According to r2SCAN on r2SCAN+rVV10 geometries, a surface W atom (bonded to 10 W, and to S of the adsorbate; level with the adsorbate-free surface's top heavy atom; one of 2 alike) beside intact adsorbed PhSH on bare (110)-oriented tungsten surface (adsorbed at a surface density of 0.88 × 10¹⁴ per cm²) (remark: at best metastable, as a reacted form is lower) has a ground-state Bader charge of W of 0.16 e, a q$_{Bader}$(W) with the core hole (hole charge included) of -0.44 e and a CLS_max − CLS_min for W 4f7/2 over like atoms (initial state) of 0.19 eV.